Calculated properties

1. gaseous AlCl(NCO), name: chloro(isocyanato)aluminium: ωB97X-D3(BJ) Al-Cl distance 2.098 Å, Al-N distance 1.774 Å, Cl-Al-N angle 117 degrees
2. an isolated pair of neutral Ti and V atoms, lowest electronic state found, the interaction energy over the bare nuclei's repulsion: scalar-relativistic r²SCAN (remark: not checked against measurements; r2SCAN's free Ti atom has a configuration that isn't the lowest in CCSD(T); r2SCAN's free V atom has a configuration that isn't the lowest in CCSD(T)) screening function (1.4 Å apart) 0.000692, screening function (1.5 Å apart) 9.97e-05, screening function (1.6 Å apart) -0.000236, screening function (1.8 Å apart) -0.000446
3. dissociation of TiH3Cl into TiH2Cl and H in the gas phase: r²SCAN-D4//ωB97X-D3(BJ) (remark: not checked against measurements) bond dissociation energy at 0 K 2.42 eV
4. reaction Al(EtCp)Cl2* → Al(EtCp)Cl* + Cl* on Al/Co-terminated CoAl(110): harmonic transition-state theory on optB88-vdW//rev-vdW-DF2 (remark: the same calculation in rev-vdW-DF2 missed its lab check on barriers) log10 of the forward rate constant in s⁻¹ (200 °C) 11.4, log10 of the forward rate constant in s⁻¹ (300 °C) 11.6, log10 of the forward rate constant in s⁻¹ (400 °C) 11.8, log10 of the backward rate constant in s⁻¹ (300 °C, per site at unit coverages) 10.5, log10 of the reaction probability per collision from the gas (300 °C) 0.0
5. substitutional Ru atom in the top layer of Ti(0001): r²SCAN+rVV10 on rescaled rev-vdW-DF2 geometries (remark: the same calculation in rev-vdW-DF2 missed its lab check on pure metals; magnetic, but relaxed without spin) substitution energy (Ru taken from solid Ru, Ti returned to solid Ti) -1.06 eV, segregation energy (from the like site 4.5 Å deep, negative if this site is favored) -0.56 eV
6. an adlayer of SiF on Rh(111), 1.01 nm² cell: RPBE//rev-vdW-DF2 mean formation energy per adsorbate (1.0 per nm², against HF(g), SiH4(g) and H2(g)) -2.58 eV, mean formation energy per adsorbate (4.0 per nm², against HF(g), SiH4(g) and H2(g)) -2.57 eV, mean formation energy per adsorbate (6.0 per nm², against HF(g), SiH4(g) and H2(g)) -2.54 eV, mean formation energy per adsorbate (7.9 per nm², against HF(g), SiH4(g) and H2(g)) -2.49 eV, mean formation energy per adsorbate (9.9 per nm², against HF(g), SiH4(g) and H2(g)) -2.29 eV, mean formation energy per adsorbate (12.9 per nm², against HF(g), SiH4(g) and H2(g)) -1.81 eV
7. MoCl5(g) + 5/2 HCHO(g) → Mo(s) + 5/2 CO(g) + 5 HCl(g): optB88-vdW//rev-vdW-DF2 (remark: this method missed its lab check, putting depositions too far uphill) electronic reaction energy 1.95 eV, reaction free energy with each gas at 1 bar (200 °C) -0.98 eV, reaction free energy with each gas at 1 bar (300 °C) -1.50 eV, reaction free energy with each gas at 1 bar (400 °C) -2.02 eV
8. wurtzite GaN with Gd on 16.7% of the cation sites, (0001) film at +2% biaxial strain, one quasi-random Ga40Gd8N48 cell: r²SCAN+rVV10 volume per cation site 25.29 Å³, c/a ratio 1.545, mean internal parameter u 0.3885, mean in-plane stress (positive if tensile) 6.2 GPa
9. (0001) surface of LaF3, reaction La* + 3 F* + 3 Ga(NMe2)3(g) → La vacancy + La(NMe2)3(g) + 3 GaF(NMe2)2(g) at a top La atom (originally bonded to 9 F), lateral cell area of 1.33 nm²: rev-vdW-DF2//r²SCAN+rVV10 (remark: r2SCAN+rVV10 missed its lab check on which materials etch) overall reaction energy per atom removed 7.70 eV
10. the aqueous cleavage of the Si-O bond of Si(CH2Cl)(OH)2-OSiH3 (a cluster model of a low-k film or a silane's monolayer) by HF with H3O⁺, 3 further explicit waters, etchant at 1 mol/L, its parts already together, associative path: PBE0-D3(BJ)/SMD//B3LYP-D4 (remark: this method missed its lab check; the vibrations don't confirm a saddle) Gibbs energy of the fourth transition state relative to the separated reactants (Si-O breaks, 25 °C) 50.6 kJ/mol
11. gas-phase dissociation MoCl4(NMe2) → MoCl4 + NMe2: B2GP-PLYP-D3(BJ)//ωB97X-D3(BJ) (remark: not checked against measurements; spin-contaminated) bond dissociation energy at 0 K 1.88 eV
12. θ-Al2Cu in #140, iron atom occupying an aluminum lattice site: DFT-r2SCAN (remark: not checked against measurements) relaxation volume -4.2 Å³, local moment on the solute 2.9 μB, change in the total moment from the defect 3.0 μB, slope of the formation energy with tensile biaxial strain in the (001) plane 7 meV/%, slope of the formation energy with tensile strain under uniaxial stress along [100] 2 meV/%
13. amorphous HfO2 with 6.7 OH/nm², reaction [C2H5O]* + HfI4 → I* + [C2H5O]HfI3 at a full inhibitor layer of ethanol (bound by EtOH + OH* → C2H5O* + H2O; 5.9 per nm²), less one molecule per cell,, cell footprint 1.19 nm², gas pressure set to 10 Pa: transition-state theory on r²SCAN+rVV10 (remark: not checked against measurements; a lower path may exist; from a constrained structure, not a true saddle; one patch of a glass that a learned potential made; the top may be a constrained point on the way into the layer; with estimated vibrations) Arrhenius activation energy of the reaction from the adsorbed state (250 °C) 0.67 eV, log10 of the prefactor of the reaction from the adsorbed state in s⁻¹ (250 °C) 12.0, log10 of the rate constant of the reaction from the adsorbed state in s⁻¹ (250 °C) 5.5, log10 of the reaction probability per collision (250 °C) -6.0
14. aqueous-phase OH⁻ attack cleaving the Hf–N linkage of the Hf(OH)3-NH2 cluster representing an oxidized hafnium nitride surface, 3 additional explicit water molecules, 1 M etchant, hydrolysis: PBE0-D3(BJ)/SMD//B3LYP-D4 (remark: this method missed its lab check; includes the metal's uptake of water; the metal may hold too few waters) Gibbs energy of the reactant complex relative to the separated reactants (25 °C) -134.5 kJ/mol, Gibbs energy of the transition state relative to the separated reactants (Hf-N breaks, 25 °C) -90.5 kJ/mol, Gibbs energy of the product complex relative to the separated reactants (25 °C) -120.2 kJ/mol
15. gaseous SO(OH), name: hydroxooxosulfur: binary-encounter-Bethe (BEB) theory on Hartree-Fock orbitals with an ωB97M-V threshold (remark: not checked against measurements) total electron-impact ionization cross section at 10 eV 0.0581 Å², total electron-impact ionization cross section at 12 eV 0.197 Å², total electron-impact ionization cross section at 15 eV 0.520 Å², total electron-impact ionization cross section at 20 eV 1.44 Å², total electron-impact ionization cross section at 30 eV 3.26 Å², total electron-impact ionization cross section at 50 eV 5.05 Å²
16. H/Si(100)-(2×1) (1 ML, one H per dimer atom), C atom (in C8H11O2Si; bonded to H and 2 C; one of 5 alike) of the adsorbed product of the step Si-H* + SiPh(OMe)3 → Si-SiPh(OMe)2* + MeOH, surface coverage 0.85 nm⁻²: r²SCAN ΔSCF on r²SCAN+rVV10 geometries (remark: not checked against measurements; the product may have lower forms; less sure, as electrons probably drifted into a level that the hole pulls down) core-level C 1s binding-energy shift (relative to C bonded to H and 2 C in gaseous SiPh(OMe)3, 1.39 and 1.40 Å from its heavy neighbours) -0.79 eV, final-state (screening) part of the C 1s shift (relative to C bonded to H and 2 C in gaseous SiPh(OMe)3, 1.39 and 1.40 Å from its heavy neighbours) -1.19 eV
17. isolated Lu⁰–Au⁰ atom pair, most stable electronic state found, plus sign indicates excess positive charge on the Au side: scalar-relativistic r²SCAN dipole moment (0.45 Å apart) -1.52 D, dipole moment (0.5 Å apart) -2.36 D, dipole moment (0.6 Å apart) -3.42 D, dipole moment (0.7 Å apart) -5.24 D, dipole moment (0.8 Å apart) -5.64 D, dipole moment (0.9 Å apart) -5.27 D
18. non-crystalline InGaZnO4, O atom (bonded to 1 Ga and 2 Zn at 1.80 to 1.95 Å), defect-free, melt-quenched sample 2: LAK on r²SCAN geometries (remark: such values missed their lab check; a learned potential made the glass) quadrupole coupling C_Q of ¹⁷O 4.58 MHz
19. V_O defect in amorphous In-Ga-Zn oxide, In/Ga/Zn = 5/1/6, 162-atom model no. 1, E_F = E_CBM, chemical potential from ½O2: HISS (remark: a learned potential made the glass; not checked against measurements) formation energy at the most stable site (charge +2) 2.25 eV, formation energy at the most stable site (charge 0) 2.88 eV
20. 4H-CSi, cadmium atom occupying a silicon lattice site, at a hexagonal (h) Si lattice site, total spin moment 3 μB in the +1 charge state and 2 μB in the 0 charge state: DFT-r2SCAN (remark: such barriers missed their lab check, and real ones can be far lower) classical capture barrier from the configuration-coordinate curves (hole capture at charge 0) 0.00 eV, Marcus capture barrier (hole capture at charge 0) 0.00 eV
21. gas-phase dissociation SnHEt2⁺ → SnEt2⁺ + H: ωB97M-V//ωB97X-D3(BJ) (remark: not checked against measurements) dissociation energy at 0 K 2.87 eV
22. adatom of H on free-standing monolayer WS2 (2H) under 2% biaxial compression: rev-vdW-DF2 (remark: not checked against measurements) binding energy of the free neutral atom to the sheet (positive if bound) 0.54 eV
23. amorphous In-Ga-Zn oxide (In:Ga:Zn = 1:2:1), Ga atom (bonded to 5 O; to 4 O without the defect; 2.21 Å from the defect) at interstitial H (charge -1; as H on metal; nearest metals Zn at 1.6 Å, In at 2.2 Å, Ga at 2.2 Å, Ga at 3.3 Å and Zn at 3.6 Å): DFT-r2SCAN (remark: not checked against measurements; a learned potential made the glass; usually not the lowest form at this charge; includes a lasting rearrangement of the glass; without the cell's charged background, about 0.2 eV higher per unit of positive charge; with the core hole its sign may differ) initial-state Ga 1s binding-energy shift (relative to its element's mean in the defect-free film) 0.37 eV, initial-state Ga 1s binding-energy shift (relative to the same atom without the defect) 0.30 eV
24. silylation channel of the gas-phase Al(CH3)3 + Si2H6 reaction leading to Al(SiH3)(CH3)2 + SiH3CH3: transition-state theory with Eckart tunneling on CCSD(T)//ωB97X-D3(BJ) (remark: not checked against measurements) log10 of the rate constant in cm³ molecule⁻¹ s⁻¹ (100 °C, high-pressure limit) -34.7, log10 of the rate constant in cm³ molecule⁻¹ s⁻¹ (200 °C, high-pressure limit) -30.5, log10 of the rate constant in cm³ molecule⁻¹ s⁻¹ (300 °C, high-pressure limit) -27.7, log10 of the rate constant in cm³ molecule⁻¹ s⁻¹ (400 °C, high-pressure limit) -25.7